Calculated properties

Q: What does r²SCAN+rVV10 give for cesium potassium telluride (Cs3KTe4) [No. 71]?
A: The calculated direct band gap with SOC is 0.84 eV.

Q: What does r2SCAN give for YCo2SiP [No. 107]?
A: The magnetization M is 0.26 Bohr magnetons per atom.

Task: estimate the r2SCAN result for Si (silicon) [No. 12].
Answer: electron effective mass 0.31 m_0
Experimentally, Si (phase not stated) has an electron mass of 0.19 m_e (light electrons (smaller of two masses)).

Task: estimate the r²SCAN+SOC result for titanium palladium platinum germanide (Ti2PdPtGe2) [No. 6].
Answer: spin splitting of the valence band 0.00 meV, spin-splitting energy ΔE (CB) 9 meV and coefficient α of the linear-in-k spin splitting in the conduction band 0.14 eV Å

Q: What does r2SCAN give for the Ba-Ag-Ga compound Ba2AgGa7 [No. 115]?
A: The elastic stiffness constant C11 is 87.1 GPa, the elastic stiffness constant C12 is 32.8 GPa, the elastic stiffness constant C13 is 39.8 GPa, the elastic stiffness constant C33 is 85.3 GPa, the elastic stiffness constant C44 is 38.1 GPa and the elastic stiffness constant C66 is 32.3 GPa.

Q: What does r2SCAN give for the Ti-Nb-Pd compound Ti4Nb3Pd [No. 47]?
A: The average QTAIM charge of Ti is 0.91 e, the average QTAIM charge of Nb is -0.66 e and the average QTAIM charge of Pd is -1.68 e.

Task: estimate the r²SCAN+U shifted to the HSE06 gap result for barium chromium oxide (Ba5Cr3O13) [No. 4].
Answer: refractive index for 589 nm light polarised at an angle of 26° to the a-axis 1.69, refractive index n along [010] at λ = 589 nm 1.91 and n at 589 nm along the indicatrix axis 56° from the crystallographic c axis 1.99

Task: estimate the r²SCAN+U result for thallium iron chromium fluoride (Tl2FeCrF6) [No. 139].
Answer: in-plane electron effective mass m*_ab 0.41 m_0 and m_e* along c 0.75 m_0

Task: estimate the r2SCAN result for Y3Sc2Ru2 [C2/m] (remark: metallic, and in good metals electrons carry most of the heat).
Answer: Pugh ratio (K/G) 2.68, longitudinal speed of sound 4.10 km/s, transverse wave speed c_T 2.05 km/s, average speed of sound 2.30 km/s, Debye temperature (Θ_D) 237 K and minimum lattice thermal conductivity 0.55 W m⁻¹ K⁻¹

Task: estimate the r²SCAN+rVV10 result for C2H6Br2SSe [P21/c].
Answer: slope of E_g versus pressure -23.2 meV/GPa, calculated dE_g/d ln V 0.26 eV, calculated a_V (lowest direct gap) 0.26 eV and K 11.3 GPa

Q: What does r2SCAN give for Rh4IrZn [Pmmm]?
A: The elastic stiffness constant C11 is 474 GPa, the elastic stiffness constant C12 is 190 GPa, the elastic stiffness constant C13 is 135 GPa, the elastic stiffness constant C22 is 394 GPa, the elastic stiffness constant C23 is 207 GPa and the elastic stiffness constant C33 is 434 GPa.

Task: estimate the r2SCAN result for lithium magnesium aluminum fluoride (LiMgAlF6) [No. 150].
Answer: electron effective mass 0.58 m_0

Task: estimate the r2SCAN result for Ca2Rh4InSn3 [P-4m2].
Answer: ρλ along the worst axis 25.9 ×10⁻¹⁶ Ω m²

Q: What does r2SCAN give for Sr(IO3)2·H2O [No. 15]?
A: The theoretical density is 4.53 g/cc.

Q: What does r²SCAN+SOC give for potassium bismuth selenide (K2Bi8Se13) [No. 12]?
A: The spin splitting of the valence band is 0.00 meV, the k-linear spin-splitting coefficient of the valence band is 0.00 eV Å, the spin-splitting energy ΔE (CB) is 0.00 meV and the coefficient α of the linear-in-k spin splitting in the conduction band is 0.00 eV Å.

Task: estimate the r2SCAN result for the Sr-La-Au compound SrLa2Au2 [No. 127].
Answer: E_f -0.67 eV per atom

Task: estimate the r2SCAN result for Ta2NiGe [P21/m].
Answer: ρλ along the worst axis 17.6 ×10⁻¹⁶ Ω m²

Task: estimate the r²SCAN+U result for manganese chromium tantalum oxide (MnCr2TaO8) [No. 65].
Answer: slope of E_g versus pressure -2.2 meV/GPa, calculated dE_g/d ln V 0.49 eV, calculated a_V (lowest direct gap) 0.36 eV, logarithmic volume derivative of the magnetic moment 0.63 and K 225 GPa

Q: What does r2SCAN give for Sr2Bi2O2Se3 [No. 12]?
A: The mean Bader basin volume V_Bader of Sr is 18.8 Å^3, the mean Bader basin volume V_Bader of Bi is 23.8 Å^3, the mean Bader basin volume V_Bader of O is 15.7 Å^3 and the mean Bader basin volume V_Bader of Se is 35.5 Å^3.

Task: estimate the GW (G0W0@r²SCAN) result for BiSbTe3 [R3m].
Answer: calculated minimum direct band gap 0.66 eV, quasiparticle renormalization factor Z at the VBM 0.76 and QP weight at the CBM 0.77

Q: What does r²SCAN+rVV10 give for copper magnesium tin telluride (Cu2MgSnTe4) [No. 121]?
A: The density of states effective mass for electrons is 0.42 m_0, the effective density of states in the conduction band at 300 K is 6.8e+18 cm^-3, the CB1–CB2 separation is 1.20 eV, the effective mass of holes is 0.56 m_0, the density of states effective mass of holes is 1.4 m_0 and the N_V (300 K) is 4e+19 cm^-3.

Q: What does r2SCAN give for Nb4In2CN [No. 164]?
A: The spectral position of the reflectivity minimum is 560 nm and the reflectivity at the dip is 47 %.

Q: What does r2SCAN give for silver copper fluoride (AgCu5F12) [No. 2]?
A: The E above hull is 8 meV per atom, the E_coh is 3.57 eV per atom and the theoretical density is 5.01 g/cc.

Q: What does r²SCAN+U give for FeAlF5 [Immm]?
A: The Curie–Weiss temperature is -3.9 K.

Task: estimate the r2SCAN result for MgAu3Zn3 [R-3].
Answer: mean Bader basin volume V_Bader of Mg 6.1 Å^3, mean Bader basin volume V_Bader of Au 23.7 Å^3 and mean Bader basin volume V_Bader of Zn 14.5 Å^3

Q: What does r2SCAN give for RbCu3F6 [C2]?
A: The d_NN(Cu–F) is 1.90 angstrom and the d_NN(Rb–F) is 2.69 angstrom.

Task: estimate the r²SCAN+rVV10 result for Sr4GeSe5 [I4].
Answer: energy separation between the two highest valence bands 0.20 eV

Q: What does r2SCAN give for Sr2Mg6Ge3 [P-62m]?
A: The electric field gradient (EFG) V_zz at strontium nuclei is -1.14 ×10²¹ V/m², the η of the EFG at Sr is 0.00, the absolute value of the nuclear quadrupole coupling constant of strontium is 8.42 MHz, the highest nuclear quadrupole resonance frequency of strontium is 1.40 MHz, the electric field gradient (EFG) V_zz at germanium nuclei is -4.38 ×10²¹ V/m² and the η of the EFG at Ge is 0.72.

Q: What does r²SCAN+rVV10 give for barium plutonium sulfide (BaPu4S8) [No. 12]?
A: The density of states at the Fermi level with spin-orbit coupling is 0.81 per eV per atom.

Task: estimate the r2SCAN result for manganese titanium selenide (MnTiSe3) [No. 12].
Answer: electric field gradient (EFG) V_zz at manganese nuclei 2.03 ×10²¹ V/m², η of the EFG at Mn 0.15, absolute value of the nuclear quadrupole coupling constant of manganese 16.2 MHz, highest nuclear quadrupole resonance frequency of manganese 4.84 MHz, electric field gradient (EFG) V_zz at titanium nuclei 0.68 ×10²¹ V/m² and η of the EFG at Ti 0.23

Q: What does r²SCAN+U give for lithium neptunium plutonium fluoride (Li2NpPuF8) [No. 82]?
A: The atomic volume is 13.3 Å³/atom.

Q: What does r2SCAN give for barium titanium oxide (Ba2Ti7O16) [No. 148]?
A: The slope of E_g versus pressure is 11.3 meV/GPa, the calculated dE_g/d ln V is -2.28 eV, the calculated a_V (lowest direct gap) is -2.28 eV and the K is 202 GPa.